HSE06 on r2SCAN geometries gives V-substituted ZnO (P63mc, Zn-site dopant fraction 2.78%, dopant concentration 1.2×10²¹ cm⁻³) (neutral dopants in a periodic supercell, undoped r2SCAN lattice parameters, without SOC) (remark: not checked against measurements) a band velocity at the Fermi surface normalized to the undoped band's (corrected for the dopant array's band folding) of 1, a spectral weight of the unfolded band at the Fermi surface of 97 %, a V-derived fraction of the band at the Fermi level E_F of 1.9 % and a pre-doping band weight on the replaced atom at E_F of 1.3 %.

r2SCAN with HSE06 band edges gives Gd on Ge's site in hexagonal GeO2 (remark: an unsure finite-size correction; the carriers may be the host's own; a charge may not be stable; the host's gap may be too narrow; the carriers probably lie mostly on the host's atoms; this method missed its lab check; 4f levels left out) a (3+/2+) triple donor level above the valence band of 0.60 eV and a (3+/2+) triple donor level below the conduction band of 4.88 eV.

harmonic transition-state theory on rev-vdW-DF2 predicts that the reaction Rh(CH3C(O)CHC(CH2)O)(acac)2* → Rh(acac)2* + CH3C(O)CHC(CH2)O* on Rh(111) precovered with 23.5 B per nm² (1.57 nm² cell, acac: acetylacetonate) (remark: this method missed its lab check on clean surfaces' barriers; the surface itself rearranges; the layer rearranges into a lower form than its reference; the layer has a lower arrangement that the search missed; counts from the reactant's rearranged layer; the search may have missed a lower arrangement of the layer) has a base-10 logarithm of the forward reaction rate constant in s⁻¹ at 200 °C of 8.9, a base-10 logarithm of the forward reaction rate constant in s⁻¹ at 300 °C of 9.7 and a base-10 logarithm of the forward reaction rate constant in s⁻¹ at 400 °C of 10.4.

rev-vdW-DF2 predicts that the reaction CoCp(CO)2* → Co(CO)2* + (Cp)* on Si-terminated CoSi2(111) precovered with 2.0 (Cp) per nm² (cell cross-section 1.49 nm^2) (remark: the layer rearranges into a higher form than its reference, and a lower one may exist; the search may have missed a lower arrangement of the layer; DFT didn't follow the whole path) has a transition-state Co–C bond length for the bond being broken of 2.08 Å, a magnitude of the imaginary vibrational wavenumber at the saddle point, slab kept rigid of 97 cm^-1, a net Bader charge of the adsorbate at the transition state of -0.75 e and a change in forward activation energy on including zero-point energy of -0.08 eV.